| Crystal | Symmetry | System | Method | Remark | Result |
|---|---|---|---|---|---|
| monoclinic HfO2 | P21/c | vacancy of Hf, net spin 1 μB at charge -1 and 0 μB at charge -2, in a metastable form at charge -2 | DD-r2SCAN | one charge is never the lowest (negative U); such values missed their lab check | vertical transition energy for radiative electron capture, initial charge state -1 1.68 eV; vertical absorption energy for exciting an electron from the defect at charge -2 to the conduction band 5.52 eV |
| hafnium zirconium oxide HfZrO4 | Pc | Pt_Hf, spin state with total moment 1 μB for defect charge +1 and 0 μB for defect charge 0 | DD-r2SCAN | the host also self-traps holes; such values missed their lab check | Eem^vert (h⁺ capture, initial q = 0) 0.40 eV; optical ionization energy (vertical) for hole detrapping from charge +1 2.46 eV |
| β-Si3N4 | P63/m | Mg on Si's site, net spin 1 μB at charge -1 and 0 μB at charge -2 | HISS | such values missed their lab check | vertical transition energy for radiative electron capture, initial charge state -1 3.68 eV; vertical absorption energy for exciting an electron from the defect at charge -2 to the conduction band 5.69 eV; Eem^vert (h⁺ capture, initial q = -2) 0.94 eV; optical ionization energy (vertical) for hole detrapping from charge -1 2.95 eV |
| diamond cubic Si | - | Ga_Si–Pt_Si center, spin state with total moment 0 μB for defect charge +1 and 1 μB for defect charge 0 | HISS | such values missed their lab check | vertical transition energy for radiative electron capture, initial charge state +1 0.73 eV; vertical absorption energy for exciting an electron from the defect at charge 0 to the conduction band 1.06 eV; Eem^vert (h⁺ capture, initial q = 0) 0.36 eV; optical ionization energy (vertical) for hole detrapping from charge +1 0.69 eV |
| CuAu-I ordered GaInAs2 | - | Ir_Ga, spin state with total moment 0 μB for defect charge +2 and 1 μB for defect charge +1 | DD-r2SCAN | such values missed their lab check | vertical transition energy for radiative electron capture, initial charge state +2 0.43 eV; optical ionization energy (vertical) for hole detrapping from charge +2 0.22 eV |
| 4H-SiC | - | Ti_i, spin state with total moment 1 μB for defect charge +3 and 2 μB for defect charge +2 | HSE06 | such energies were too low in their lab check | vertical transition energy for radiative electron capture, initial charge state +3 1.95 eV; vertical absorption energy for exciting an electron from the defect at charge +2 to the conduction band 2.77 eV; Eem^vert (h⁺ capture, initial q = +2) 0.37 eV; optical ionization energy (vertical) for hole detrapping from charge +3 1.19 eV |
| alpha-quartz SiO2 | P3221 | B_Si–v_O center, spin magnetic moments of 0 and 1 μB in charge states +1 and 0, respectively, metastable in charge state +1 | DD-r2SCAN | such values missed their lab check | vertical transition energy for radiative electron capture, initial charge state +1 2.24 eV; vertical absorption energy for exciting an electron from the defect at charge 0 to the conduction band 7.66 eV; Eem^vert (h⁺ capture, initial q = 0) 2.92 eV; optical ionization energy (vertical) for hole detrapping from charge +1 8.34 eV |
| α-Al2O3 | R-3c | interstitial Ru, net spin 1 μB at charge +3 and 0 μB at charge +2, in a metastable form at charge +3 | HSE06 | such energies were too low in their lab check | vertical transition energy for radiative electron capture, initial charge state +3 5.26 eV; vertical absorption energy for exciting an electron from the defect at charge +2 to the conduction band 7.46 eV; Eem^vert (h⁺ capture, initial q = +2) 0.66 eV; optical ionization energy (vertical) for hole detrapping from charge +3 2.86 eV |
| hexagonal GaN | - | Cu_Ga, spin state with total moment 3 μB for defect charge +1 and 2 μB for defect charge 0 | DD-r2SCAN | such values missed their lab check | vertical transition energy for radiative electron capture, initial charge state +1 2.80 eV; vertical absorption energy for exciting an electron from the defect at charge 0 to the conduction band 3.52 eV; Eem^vert (h⁺ capture, initial q = 0) 0.17 eV; optical ionization energy (vertical) for hole detrapping from charge +1 0.89 eV |
| β-Ga2O3 | - | v_Ga, Ga site, CN = 4 (O), d_avg = 1.84 Å, M = 1 μB (q = -2), 0 μB (q = -3), metastable at q = -2 | DD-r2SCAN | one charge is never the lowest (negative U); the host also self-traps holes; such values missed their lab check | Eem^vert (h⁺ capture, initial q = -3) 1.37 eV; optical ionization energy (vertical) for hole detrapping from charge -2 4.13 eV |
| zincblende SiGe | - | v_Si, chemically ordered alloy, total spin moment of 1 μ_B in the +1 charge state and 0 μ_B in the 0 charge state | HISS | the spin is unsure; a lower electronic state was found; such values missed their lab check | vertical transition energy for radiative electron capture, initial charge state +1 0.55 eV; vertical absorption energy for exciting an electron from the defect at charge 0 to the conduction band 1.32 eV; optical ionization energy (vertical) for hole detrapping from charge +1 0.80 eV |
| hexagonal La2O3 | P-3m1 | vacancy of O, on the O site with 6 La neighbours at a mean 2.73 Å, net spin 0 μB at charge +2 and 1 μB at charge +1, in a metastable form at charge +2 | HISS | the host also self-traps holes; such values missed their lab check | Eem^vert (h⁺ capture, initial q = +1) 2.68 eV; optical ionization energy (vertical) for hole detrapping from charge +2 4.65 eV |
| indium gallium zinc oxide InGaZnO4 | P2/m | N_O, cations ordered, O site, first shell of 2 Ga + 2 Zn with mean distance 2.03 Å, m_tot = 2 μB at q = +1 and 1 μB at q = 0, metastable (not lowest-energy) state at q = +1 | DD-r2SCAN | one charge is never the lowest (negative U); such values missed their lab check | vertical transition energy for radiative electron capture, initial charge state +1 2.15 eV; vertical absorption energy for exciting an electron from the defect at charge 0 to the conduction band 4.03 eV; Eem^vert (h⁺ capture, initial q = 0) 0.06 eV; optical ionization energy (vertical) for hole detrapping from charge +1 1.93 eV |
| baddeleyite (ZrO2) | - | Ru_Zr, spin state with total moment 2 μB for defect charge 0 and 1 μB for defect charge -1 | r2SCAN | such energies were too low in their lab check | vertical transition energy for radiative electron capture, initial charge state 0 1.15 eV; vertical absorption energy for exciting an electron from the defect at charge -1 to the conduction band 2.65 eV |
| zincblende GaP | - | O_P–Zn_Ga center, spin state with total moment 0 μB for defect charge 0 and 1 μB for defect charge -1 | HSE06 | one charge is never the lowest (negative U); such energies were too low in their lab check | vertical transition energy for radiative electron capture, initial charge state 0 0.12 eV; vertical absorption energy for exciting an electron from the defect at charge -1 to the conduction band 0.96 eV; Eem^vert (h⁺ capture, initial q = -1) 1.30 eV; optical ionization energy (vertical) for hole detrapping from charge 0 2.14 eV |